Simulation summary

Within rVV10, rhombohedral MnFeP2Te6 (space group #146) (remark: doubtful) is found to have a net magnetic moment μ of 0.21 μB/atom.
The (0001) surface of Pt2Ni (space group P-3m1) (6.5 Å film) was studied in DFT (LDA), where its net magnetic moment μ equals 0.50 μB/atom.
Within DFT (LDA), a (111) film of Co (about 10 Å thick, with Pt for the outermost Co) is found to have a net magnetic moment μ of 1.06 μB/atom.
The (11-20) surface of FePd (space group R-3m) (9.5 Å film) was studied in DFT-r2SCAN, where its net magnetic moment μ equals 1.70 μB/atom.